DFT results

compound  symmetry  case  theory  remark  result
(001) BaSr2Pd surface  Cmcm  film thickness 15.5 Å  WC  -  average DOS within approximately ±0.2 eV of the Fermi level 0.736 states/eV per atom
(001) CoPd2 surface  I4/mmm  film thickness 11.1 Å  SOGGA  -  average DOS within approximately ±0.2 eV of the Fermi level 1.104 states/eV per atom; electron spin polarization in an energy window around E_F -66.81 %; largest atomic spin magnetic moment 2.060 μB
Ca2PtPd  Fm-3m  (110) surface, 7.3 Å film  DFT (PBEsol)  doubtful  average DOS within approximately ±0.2 eV of the Fermi level 0.313 states/eV per atom
(001) Sc5S2 surface  C2/c  film thickness 12.4 Å  HSE06 hybrid DFT  -  average DOS within approximately ±0.2 eV of the Fermi level 0.721 states/eV per atom
PtCuGa4  P4/mmm  (101) surface, 10.1 Å film  r2SCAN meta-GGA  -  average DOS within approximately ±0.2 eV of the Fermi level 0.374 states/eV per atom
CaRh2B2  Fddd  (010) surface, 4.6 Å film  DFT (PBEsol)  -  average DOS within approximately ±0.2 eV of the Fermi level 0.435 states/eV per atom
WRhPtNi  I-4m2  -  r2SCAN-L  -  average DOS within approximately ±0.2 eV of the Fermi level 0.632 states/eV per atom; average electron speed at the Fermi level 4.052 10⁵ m/s
PaO2  Fm-3m  (110) surface, 3.8 Å film  r2SCAN meta-GGA  -  average DOS within approximately ±0.2 eV of the Fermi level 1.475 states/eV per atom
(100) La4RuAu surface  C2/c  film thickness 8.3 Å  r2SCAN+SOC  -  average DOS within approximately ±0.2 eV of the Fermi level 1.158 states/eV per atom
HgTl  -  (110)-oriented film, thickness ≈ 11 Å, Li substituted for the outermost Hg  PBEsol+D3(BJ)  doubtful  average DOS within approximately ±0.2 eV of the Fermi level 0.412 states/eV per atom
(100) PtAl3 surface  Pnma  film thickness 3.4 Å  mBEEF  -  average DOS within approximately ±0.2 eV of the Fermi level 0.426 states/eV per atom
Rh4CoNi5  C2/m  -  DFT (PBEsol)  -  average DOS within approximately ±0.2 eV of the Fermi level 1.593 states/eV per atom; electron spin polarization in an energy window around E_F -12.09 %; modulus of rigidity (Hill average) 115.0 GPa; isotropic Young's modulus in the Voigt–Reuss–Hill (VRH) scheme 297.9 GPa; largest atomic spin magnetic moment 1.726 μB; Poisson's ratio (Hill) 0.295
(110) CuAl4 surface  I4/mmm  film thickness 8.0 Å  DFT-LDA  doubtful  average DOS within approximately ±0.2 eV of the Fermi level 0.337 states/eV per atom
PdSnSe2  R-3m  (11-20) surface, 5.9 Å film  SCAN+rVV10  -  average DOS within approximately ±0.2 eV of the Fermi level 0.580 states/eV per atom
(100) Fe5B2 surface  Cmmm  film thickness 7.2 Å  DFT (PBEsol)  -  average DOS within approximately ±0.2 eV of the Fermi level 0.792 states/eV per atom; electron spin polarization in an energy window around E_F -32.60 %; largest atomic spin magnetic moment 2.848 μB
KAgInCl6  C2  (100) surface, 6.9 Å film  r2SCAN+SOC  -  average DOS within approximately ±0.2 eV of the Fermi level 0.608 states/eV per atom